amorphous WO3, one Ar atom, at one cell's bottleneck, centred 2.71 Å from the nearest atom of the undisturbed glass, closest contact Ar to O 2.97 Å, at the transition state
functional: r²SCAN+rVV10
remark: a learned potential made the glass; its cells are open ones, with large voids; a lower path may be missing; the top is approximate, as no saddle converged
net Bader charge of the argon atom: 0.00 e
Δr_max of the host atoms: 0.30 Å
strain energy stored in the glass: 0.03 eV